{"formula": "180-degree domain wall lying in (010) in ferroelectric Pca21 ZrO₂", "case": "tetragonal displacement pattern conserved, zero shift between polar layers, (εa, εb) = (+3%, 0%) perpendicular to P", "xc": "DFT-PBEsol", "remark": "not checked against measurements", "domain wall energy [mJ/m²]": 265.5, "energy barrier for collective wall migration by one step (O remains in its cation tetrahedron) [mJ/m²]": 35.9, "change of P across the DW, with O remaining inside its cation tetrahedron [μC/cm2]": 95.3}